formula; case; functional; remark; result
BF3 adsorbate on a clean TiO2(101) substrate (anatase phase); molecular adsorbate, areal density 0.86 nm⁻²; r2SCAN+rVV10; -; "shortest bond from adsorbate F to surface Ti 2.03 Å; shortest bond from adsorbate B to surface O 1.48 Å; largest change in B-F bond length on adsorption 0.230 Å"
CHF3 adsorbate on a clean TiSi2(001) substrate (C54 phase); molecular adsorbate, areal density 0.64 nm⁻²; r2SCAN+rVV10; "the thin slab distorts; the surface is metastable, as it has a lower form"; "shortest bond from adsorbate F to surface Ti 2.29 Å; largest change in C-F bond length on adsorption 0.052 Å; largest change in C-H bond length on adsorption 0.000 Å"
HF/TiN(100), clean surface; coverage 0.86 per nm², reacted: split into F (on Ti) and H (on Ti), 1 F-H bond opened; r2SCAN+rVV10; -; "shortest bond from adsorbate F to surface Ti 1.81 Å; shortest bond from adsorbate H to surface Ti 1.75 Å"
atomic F adsorbed on bare Ti(0001); coverage 0.84 per nm²; RPBE; the slab's magnetism is unchecked; shortest bond from adsorbate F to surface Ti 2.12 Å